| Compound | Space group | Case | Functional | Remark | Surface energy [J m-2] |
|---|---|---|---|---|---|
| orthorhombic AcB$_{2}$N$_{5}$O$_{2}$P$_{2}$ (110) surface | Pmn2$_{1}$ | - | r2SCAN meta-GGA | - | 1.4 |
| hexagonal CuSnTi (11$\bar{2}$0) surface | P6$_{3}$mc | - | r2SCAN meta-GGA | - | 1.4 |
| orthorhombic AsRhY (210) surface | Pnma | - | r2SCAN meta-GGA | - | 1.1 |
| tetragonal Ag$_{2}$BaGe$_{2}$ (103) surface | I4/mmm | - | DFT (PBE) | - | 0.6 |
| hexagonal AcGePd (10$\bar{1}$3) surface | P6$_{3}$/mmc | - | r2SCAN meta-GGA | - | 1.1 |
| cubic AuBe$_{2}$ (331) surface | Fd$\bar{3}$m | - | DFT (PBE) | - | 1.5 |
| tetragonal Br$_{2}$Cs$_{2}$I$_{2}$Yb (211) surface | I4/mmm | - | r2SCAN+rVV10 | - | 0.2 |
| hexagonal BaNbS$_{3}$ (10$\bar{1}$0) surface | P6$_{3}$/mmc | - | r2SCAN meta-GGA | - | 0.3 |
| RbNbO3 | P-1 | (100) surface | r2SCAN+rVV10 | - | 0.3 |
| rhombohedral F$_{3}$LiPb (10$\bar{1}$0) surface | R3m | - | r2SCAN meta-GGA | - | 0.5 |
| monoclinic ordered Ba$_{0.25}$Ca$_{0.75}$Au (010) surface | P2/c | - | DFT (PBE) | - | 0.3 |
| tetragonal CsGe$_{2}$Pt$_{2}$ (001) surface | I4/mmm | another termination | DFT (PBE) | - | 0.4 |
| cubic IrLa (100) surface | Fm$\bar{3}$m | - | DFT (PBE) | perhaps lowered by a distortion | 0.6 |
| orthorhombic AlGeLiO$_{4}$ (001) surface | Imma | - | r2SCAN meta-GGA | - | 0.8 |
| cubic TaTc (100) surface | Pm$\bar{3}$m | - | DFT (PBE) | - | 3.1 |
| monoclinic Cl$_{7}$InPd (11$\bar{1}$) surface | C2/m | - | r2SCAN+rVV10 | - | 0.2 |
| rhombohedral B$_{6}$Ni$_{12}$Sr (02$\bar{2}$1) surface | R$\bar{3}$m | without spin polarization | r2SCAN meta-GGA | - | 2.0 |
| RbPd5Pb3 | P4/mmm | (001) surface | r2SCAN meta-GGA | - | 0.3 |
| monoclinic InO$_{4}$Sb (10$\bar{1}$) surface | P2/c | - | r2SCAN+rVV10 | - | 1.6 |
| hexagonal CO$_{2}$W$_{2}$ (10$\bar{1}$2) surface | P$\bar{6}$m2 | - | r2SCAN meta-GGA | - | 2.9 |
| B2 TeTh (211) surface | - | - | r2SCAN meta-GGA | - | 1.0 |
| monoclinic O$_{11}$U$_{2}$V$_{2}$ (100) surface | C2/m | - | r2SCAN+rVV10 | - | 0.5 |
| Ba3(BO3)As | P63/mmc | (10-12) surface | r2SCAN+rVV10 | - | 0.8 |
| tetragonal Ge$_{2}$PtSiTh (100) surface | I4mm | - | r2SCAN+rVV10 | - | 1.1 |